Computed values

thenardite-type cadmium orthosilicate by r²SCAN -> m_h* along a 2.9 m_e, m_h* (∥ c) 3.6 m_e, hole effective mass along the b axis 4.2 m_e
tetragonal Rb2TeI4 (I4/mmm, No. 139) by r2SCAN+rVV10 -> in-plane (ab) hole effective mass 3.0 m_e
monoclinic FeCrO4F (C2/c, No. 15) by r2SCAN+U -> m_h at 7° to the (100) plane normal 2.1 m_e, hole effective mass along the b axis 5.2 m_e, m* of holes at 7° from the c-axis 19 m_e
monoclinic RbNaFe2Br8 (C2/m, No. 12) by r2SCAN+U+rVV10 -> hole effective mass along the b axis 1.8 m_e, effective mass of holes normal to the (100) plane 10 m_e, m_h* (∥ c) 31 m_e
triclinic Bi3B7O12 (P-1, No. 2) by r²SCAN -> effective mass of holes at 6° to the b-axis 0.42 m_e, m_h at 13° to the (100) plane normal 3.9 m_e
trigonal RbMnScF6 (P312, No. 149) by r2SCAN+U -> in-plane (ab) hole effective mass 22 m_e
orthorhombic titanium oxide sulfate (TiO(SO4)) (Pnma, No. 62) by r²SCAN -> hole effective mass along the b axis 0.74 m_e, m_h* (∥ c) 9.5 m_e, m_h* along a 14 m_e
triclinic C9H7N3OS (P-1, No. 2) by r2SCAN+rVV10 -> hole effective mass along a direction 23° from [101] 6.0 m_e, hole effective mass along a direction 11° from [1−1−1] 7.0 m_e, effective hole mass at 26 degrees from the direction perpendicular to the a–c plane 12 m_e
monoclinic RbK5O3 (C2/m, No. 12) by r2SCAN+rVV10 -> hole effective mass along a direction 12° from [10−1] 2.2 m_e, [101] hole mass 8.4 m_e, hole effective mass along the b axis 21 m_e
K3Tl3SnBr8 (R-3m) by r2SCAN+rVV10 -> in-plane (ab) hole effective mass 4.0 m_e, m_h* (∥ c) 8.9 m_e
BiMgS2Cl (C2/m) by r²SCAN -> hole effective mass along the b axis 1.1 m_e, hole effective mass along a direction 7° from [10−1] 1.5 m_e, hole effective mass along a direction 9° from [101] 2.1 m_e
triclinic BaLa2(TeO6)(O2) (P-1, No. 2) by r²SCAN -> hole effective mass along a direction 2° from [1−10] 2.6 m_e, hole effective mass along a direction 12° from [11−1] 8.4 m_e, m* of holes at 16° from the c-axis 20 m_e